Calculated properties

a free-standing (110) film of 8 cation layers cut from monoclinic (P21/c) Hf0.5Zr0.5O2, Hf and Zr in alternate planes, with 5 H2O taken up on each face per 38 Å² cell | r2SCAN+rVV10 (remark: not checked against measurements; some molecules are loosely bound and turn easily; sensitive to the arrangement of H) | interplanar spacing of cation planes 7 and 8, indexed from the surface with the higher vacuum energy level: 1.554 angstrom